DFT results

| Crystal | Symmetry | Case | Method | Remark | Single stable charge state of the dopant [e] |
|---|---|---|---|---|---|
| rock-salt PbS | - | Sr_Pb defect | DD-RSH-CAM | this method missed its lab check | 0.00 |
| Zn4SeS3 | P-43m, cubic | Ba_Zn defect, an ordered alloy | HSE06 | a further charge may be stable | 0.00 |
| rock-salt PbSe | Fm-3m, cubic | Zn_Pb defect | DD-RSH-CAM | this method missed its lab check | 0.00 |
| InAl3As4 | P-43m, cubic | Er_Al defect, an ordered alloy | r²SCAN with HSE06 band edges | - | 0.00 |
| MgAl2O4 spinel | Fd-3m | Sc on Al's site | r²SCAN with HSE06 band edges | - | 0.00 |
| tellurobismuthite (Bi2Te3) | - | Ir at the Bi position | DD-RSH-CAM | this method missed its lab check | 0.00 |